DFT results

Compound, Symmetry, Theory, Formation energy [eV per atom], measured
In₂CuAgS₄, I4̄2m, r²SCAN, -0.60, -
CoLaSeO₆, P312, r2SCAN+U, -1.84, -
Cr₂NiSe₄, C2/m, r²SCAN, -0.69, -
TlCuSeO₅H, P2₁/m, r2SCAN+rVV10, -0.90, -
TaNaN₂, R3̄m, r²SCAN, -1.12, -
FeLa₄OS₆, Cm, r²SCAN, -2.37, -
Mn4P6ON12, I-43m, r²SCAN, -0.79, -
RbPt2Se3, R-3m, r2SCAN+rVV10, -0.73, -
Ti8CO4, P-4m2, r²SCAN, -1.88, -
Hf₂SrBaO₆, I4̄2m, r²SCAN, -3.64, -
ZnCa, Cmcm, r²SCAN, -0.25, -
CaRu2P2, I4/mmm, r²SCAN, -1.03, -
GaZn₂AgSe₄, Pm, r²SCAN, -0.64, -
NbCuK₂Se₄, Fddd, r2SCAN+rVV10, -1.09, -
Ba2Hf7O16, R-3, r²SCAN, -3.70, -
magnesium metavanadate (MgV₂O₆), C2/m, r²SCAN, -2.66, formation enthalpy = -2202 kJ/mol (298 K)
lanthanum oxyselenide (La₂O₂Se), P6₃/mmc, r²SCAN, -3.38, -
ZnCa₂TeO₆, R3̄, r²SCAN, -2.21, -
manganese perrhenate (MnRe₂O₈), C2/m, r2SCAN+U+rVV10, -1.89, -
BaTi(AsO4)2, C2/m, r²SCAN, -2.29, -
Ga₃SiCN₃, Pm, r²SCAN, -0.59, -
TmSeO₃Cl, Pnma, r²SCAN, -2.26, -
HfZrO4, I41md, r²SCAN, -3.73, -
zirconium tungstomolybdate (ZrWMoO₈), P3m1, r2SCAN+rVV10, -2.59, -
GaInCu₂Te₄, I4̄2m, r2SCAN+rVV10, -0.32, -
BaPtP₂O₈, C2/m, r²SCAN, -2.22, -
CuWO4, P-1, r²SCAN, -1.75, formation enthalpy = -1105 kJ/mol (298 K)
Ba₇NbB₆O₁₈, R3̄, r²SCAN, -2.99, -
Cr₂PbRb₂O₈, R3̄m, r²SCAN, -1.98, -
TaMg₂LaN₄, Pmn2₁, r²SCAN, -1.36, -
AlCo₂O₄, Imma, r2SCAN+U, -2.07, -
SnZn₂SiAs₄, I4̄, r²SCAN, -0.26, -